First-principles data

titanium orthosilicate (TiSiO4) (space group P321), B atom occupying a Si lattice site (BSi), 1 out of 6 / r2SCAN+rVV10 / calculated widest gap in the density of states around E_F: 3.654 eV / calculated electronic gap between occupied and empty levels: 0.000 eV
IrPtSi2 (space group Pmn21), (100) surface, 7.1 Å film / PBEsol / avg. NN distance r_NN: 2.341 Å / height difference between the highest and lowest nuclei in the film: 5.224 Å / shortest interatomic contact: 2.300 Å
bcc niobium / PBE / DOS within ~0.2 eV of E_F: 1.439 states/eV per atom / ⟨v_F⟩: 5.869 10⁵ m/s
YCI, neutral Y vacancy (VY) in a sheet, 24 atoms per supercell, pure elements as reference / PBEsol / E_f: 4.57 eV